Compound, Theory, Remark, Result
Al(CH₃)₂Cl(ads) → Al(CH₃)₂(ads) + Cl(ads) on Al-terminated RuAl(100), rev-vdW-DF2, -, "dTS(Al-Cl), breaking bond 3.73 angstrom; absolute value of the transition-state imaginary frequency, frozen slab 16 cm⁻¹; net QTAIM charge on the adsorbate in the transition state -0.44 e; ZPE correction to the forward barrier -0.02 eV"
gas-phase dissociative ionization e⁻ + SiMe2(NH2)2 → SiMe(NH2)2⁺ + CH3 + 2 e⁻, r2SCAN-D4//ωB97X-D3(BJ), not checked against measurements, thermochemical reaction threshold ΔE(0 K) 9.14 eV